DFT results

1. CaScO(BO3) (Pnma), (010) surface, ending in half a plane of CaScO(BO3) over CaScO(BO3), from the bulk band edges: r2SCAN EA 0.59 eV
2. diamond cubic Si, complex formed by an interstitial chlorine atom and a substitutional carbon dopant: HSE06 pair binding energy ((C_{Si}–Cl_{i}) (q = +1) from C_{Si} (q = 0) + Cl_{i} (q = +1), positive = bound) 0.40 eV, pair binding energy ((C_{Si}–Cl_{i}) (q = -1) from C_{Si} (q = 0) + Cl_{i} (q = 0) + e⁻, positive = bound) 0.56 eV